{"compound": "hydroxylated m-ZrO2(001) slab with 7.5 bridge-bonded OH per nm² of surface", "system": "surface Zr atom (bonded to 6 O, and to O of the adsorbate; 1.1 Å below the adsorbate-free surface's top heavy atom) beside reacted acetic acid (split into C2H3O2 (on Zr) and H (on O)), coverage 0.93 per nm²", "method": "r2SCAN ΔSCF on r2SCAN+rVV10 geometries", "remark": "its lab check passed, but had no case like this; its calibration, in a metal, may not carry over; other products may be lower; less sure for a transition metal in a compound", "binding energy E_b of the zirconium 3d5/2 level with respect to the vacuum level of the surface without adsorbates (calibrated to one measured line) [eV]": 186.96}